crystal & space group & measured & method & remark & energy of formation [eV per atom] \\
\hline
orthorhombic V$_{2}$RuPt intermetallic & Cmmm & - & SevenNet-0 (machine-learned potential) & - & -0.4 \\
monoclinic platinum niobium telluride PtNb$_{2}$Te$_{6}$ & C2/m & - & rev-vdW-DF2 & - & -0.4 \\
orthorhombic Na$_{2}$GeSSe$_{2}$ & Cmc2$_{1}$ & - & r2SCAN & - & -0.9 \\
Au2WSe & R-3m & - & PBEsol & - & 0.8 \\
orthorhombic BaAgGa$_{2}$ intermetallic & Cmcm & - & r2SCAN & - & -0.4 \\
ScSiSe3 & Cmc21 & - & r²SCAN+rVV10 & - & -1.0 \\
trigonal AlAsSiS & P3m1 & - & PBEsol+D3(BJ) & - & -0.5 \\
orthorhombic BaSrAu$_{3}$Pb$_{4}$As & Pmm2 & - & LDA & - & -0.4 \\
orthorhombic Na$_{3}$PS$_{4}$ & Pmn2$_{1}$ & - & PET-OMat-S (machine-learned potential) & - & -0.9 \\
hexagonal UAgGa intermetallic & P6$_{3}$/mmc & - & LDA & doubtful: it includes the strain energy of another functional's geometry & 0.1 \\
trigonal ZrSn$_{3}$Se$_{6}$Te$_{2}$ & P3m1 & - & MACE-MPA-0 (machine-learned potential) & doubtful: it includes the strain energy of another functional's geometry & -0.5 \\
cubic HfCoNi$_{4}$ intermetallic & F$\bar{4}$3m & - & r2SCAN & doubtful: it includes the strain energy of another functional's geometry & -0.3 \\
monoclinic Ge$_{2}$HfCl$_{7}$F & Cm & - & r2SCAN & doubtful: it includes the strain energy of another functional's geometry & -1.6 \\
FeNaP2Ru & C2 & - & PBEsol & doubtful: it relaxed to a cell whose proportions differ from the given one's by over 8% & -0.6 \\
trigonal rubidium lithium silver telluride RbLiAg$_{2}$Te$_{2}$ & P$\bar{3}$m1 & - & HSE06 & - & -0.7 \\
cubic scandium hafnium oxide Sc$_{2}$Hf$_{2}$O$_{7}$ & Fd$\bar{3}$m & - & SevenNet-l3i5 (machine-learned potential) & - & -3.3 \\
monoclinic K$_{3}$Ba$_{6}$SbAs$_{2}$O$_{3}$ & C2/m & - & PBEsol & - & -1.5 \\
NbNi3 & P63/mmc & NbNi3 (δ): formation enthalpy -130 kJ/mol, or -0.33 eV/atom & SevenNet-0 (machine-learned potential) & - & -0.3 \\
rhombohedral hafnium gallium nitride Hf$_{6}$GaN & R$\bar{3}$ & - & LDA & doubtful: it includes the strain energy of another functional's geometry & -0.7 \\
Gd2CoAl4Si2 & I4/mmm & - & PBEsol & - & -0.7 \\
hexagonal ZrIrAl intermetallic & P$\bar{6}$2m & - & r2SCAN & - & -1.0 \\
cubic RhCu$_{7}$ intermetallic & Fm$\bar{3}$m & - & PET-OMat-S (machine-learned potential) & - & 0.0 \\
triclinic strontium calcium tungsten oxide SrCaWO$_{5}$ & P1 & - & r2SCAN & - & -2.9 \\
hexagonal magnesium aluminum phosphide MgAl$_{2}$P$_{2}$ & P6$_{3}$/mmc & - & r²SCAN+rVV10 & - & -0.6 \\
tetragonal chromium ruthenium boride Cr$_{3}$Ru$_{5}$B$_{2}$ & P4/mbm & - & PBE & - & -0.1 \\
orthorhombic In$_{4}$AlP$_{3}$As$_{2}$ & Imm2 & - & MS0 & - & -0.4 \\
Y3Ga7 & Cmmm & - & r2SCAN & - & -0.6 \\
TiTe3 & P4/mmm & - & LDA & - & 0.0 \\
orthorhombic niobium tantalum boride NbTa$_{3}$B$_{4}$ & Pmm2 & - & r²SCAN+rVV10 & doubtful: it includes the strain energy of another functional's geometry & -0.9 \\
orthorhombic strontium tin oxide Sr$_{2}$SnO$_{4}$ & Fddd & - & HSE06 & doubtful: it includes the strain energy of another functional's geometry & -2.4 \\
Pb3Sn2HgTe6 & C2/m & - & BEEF-vdW & doubtful: it includes the strain energy of another functional's geometry & -0.3 \\
tetragonal aluminum germanide Al$_{8}$Ge & I4/mmm & - & HSE06 & - & 0.1 \\